{"compound": "CdSnSb2", "space_group": "R3m", "system": "(11-20) surface, 9.3 Å film", "method": "PBEsol", "VBM depth below vacuum [eV]": 4.6}
{"compound": "SrGeMoO6(11-20) slab", "space_group": "P312, no. 149", "system": "film 10.3 angstroms in thickness", "method": "PBE", "VBM depth below vacuum [eV]": 7.1}
{"compound": "ZnGeN2(11-20) slab", "space_group": "R3m, no. 160", "system": "film 8.1 angstroms in thickness", "method": "BLYP", "VBM depth below vacuum [eV]": 5.2}
{"compound": "rock-salt LiI(001) slab", "system": "film 5.9 angstroms in thickness", "lab value": "LiI (Fm-3m): ionisation energy = 7.3 eV (photoemission threshold)", "method": "LAK", "VBM depth below vacuum [eV]": 6.4}